Formula, Case, Theory, Remark, Local s spin magnetization inside the PAW sphere [electrons], on-site p spin magnetisation within the PAW radius [electrons], Local d spin magnetization in the PAW sphere [electrons]
low-density non-crystalline InGaZnO4 (mass density 5.24 g/cm³), "Ga atom (neighbours O at 1.84, 1.85, 1.89 and 2.03 Å; nearest metal In at 3.02 Å; 1.76 Å from the defect) at an O vacancy (charge +1; the missing O was bonded to 2 Ga and 1 Zn; nearest metals Ga at 1.8 Å, Ga at 1.8 Å, Zn at 2.2 Å, Ga at 3.2 Å and In at 3.4 Å)", HSE06 on r2SCAN geometries, a learned potential made the glass; this form is never the stable one in HSE06, 0.028, 0.039, 0.012